## N5Ti3Zr2 [I4/mmm], +0.75% (001) biaxial strain
DFT (PBE) results
cell volume per atom: 10.9 Å^3/atom

## Sc2AlInN4 [Imma], at 9 GPa
DFT (PBE) results
cell volume per atom: 10.8 Å^3/atom